{"formula": "C12H11NO2S", "sg": "P-1", "xc": "r²SCAN + spin-orbit coupling", "valence-band spin-splitting energy [meV]": 0.00, "valence-band spin-splitting constant [eV Å]": 0.00, "spin-splitting energy ΔE (CB) [meV]": 0.00, "conduction-band spin-splitting constant α [eV Å]": 0.00}
{"formula": "C₄H₁₀Cl₂NOP", "sg": "P2₁/c, no. 14", "xc": "r²SCAN + spin-orbit coupling", "valence-band spin-splitting energy [meV]": 0.00, "valence-band spin-splitting constant [eV Å]": 0.00, "spin-splitting energy ΔE (CB) [meV]": 0.00, "conduction-band spin-splitting constant α [eV Å]": 0.00}